{"compound": "(10-14)-oriented hexagonal Au2Bi3 surface", "space_group": "P6_3/mmc", "method": "r2SCAN+rVV10", "surface energy per unit area [J/m²]": 0.69}
{"compound": "(01-11)-oriented trigonal MgSi7C7 surface", "space_group": "P3m1", "method": "DFT (r2SCAN)", "remark": "may be polar", "surface energy per unit area [J/m²]": 2.54}
{"compound": "(2-1-13)-oriented rhombohedral Ca3GeN3 surface", "space_group": "R-3", "method": "DFT (r2SCAN)", "surface energy per unit area [J/m²]": 1.12}
{"compound": "tetragonal LuO(NO3)", "space_group": "I-4", "system": "(001) surface", "method": "DFT (r2SCAN)", "remark": "perhaps lowered by a distortion", "surface energy per unit area [J/m²]": 0.29}
{"compound": "AgCdTiNbO6", "space_group": "R3", "system": "(02-21) surface", "method": "DFT (r2SCAN)", "surface energy per unit area [J/m²]": 1.05}
{"compound": "(221)-oriented tetragonal Ta2IrB2 surface", "space_group": "P4/mbm", "method": "DFT (r2SCAN)", "surface energy per unit area [J/m²]": 3.02}
{"compound": "TaMo", "space_group": "Pm-3m", "system": "(110) surface", "method": "DFT (r2SCAN)", "surface energy per unit area [J/m²]": 2.90}
{"compound": "(103)-oriented tetragonal ReAlSi surface", "space_group": "I4mm", "method": "DFT (r2SCAN)", "remark": "may be polar", "surface energy per unit area [J/m²]": 2.69}
{"compound": "(001)-oriented monoclinic NaCu2SiS2F3 surface", "space_group": "P2", "method": "DFT (r2SCAN)", "surface energy per unit area [J/m²]": 0.08}
{"compound": "(100)-oriented orthorhombic KNaMg2H2F4 surface", "space_group": "Immm", "method": "r2SCAN+rVV10", "surface energy per unit area [J/m²]": 0.59}
{"compound": "(10-1)-oriented monoclinic Ga3O4 surface", "space_group": "C2/m", "method": "DFT (r2SCAN)", "surface energy per unit area [J/m²]": 0.82}
{"compound": "(103)-oriented orthorhombic LiBa3GaP2H2S surface", "space_group": "Pmm2", "method": "DFT (r2SCAN)", "remark": "may be polar", "surface energy per unit area [J/m²]": 0.53}
{"compound": "YZnGa", "space_group": "P63mc", "system": "(10-12) surface", "method": "DFT (r2SCAN)", "surface energy per unit area [J/m²]": 1.29}
{"compound": "(01-14)-oriented trigonal InAl2BiSb2 surface", "space_group": "P3m1", "method": "r2SCAN+rVV10", "surface energy per unit area [J/m²]": 0.59}
{"compound": "(113)-oriented orthorhombic Ca5Hg6O11 surface", "space_group": "Cmcm", "method": "DFT (r2SCAN)", "remark": "may be polar", "surface energy per unit area [J/m²]": 0.67}
{"compound": "Bi2MoO6", "space_group": "Pca21", "system": "(140) surface", "method": "DFT (r2SCAN)", "remark": "perhaps lowered by a distortion", "surface energy per unit area [J/m²]": 0.53}